Fe2Ni (P-3m1); PW91; calculated band gap: 0.00 eV
wurtzite ZnO (P6₃mc), (10-10) facet, slab thickness = 5.7 Å; vdW-DF-cx (remark: doubtful: it includes the strain energy of another functional's geometry); surface energy: 1.01 J/m²
PbSe (Cmcm), ultrathin sheet, N = 4 layers; HSEsol; electron affinity: 3.53 eV [experimental value: PbSe (Fm-3m): electron affinity 4.2 eV]
Al₂CuRu (P4/mmm), (110) facet, slab thickness = 10.7 Å; DFT (PBE) (remark: doubtful: it includes the strain energy of another functional's geometry); surface energy: 1.56 J/m²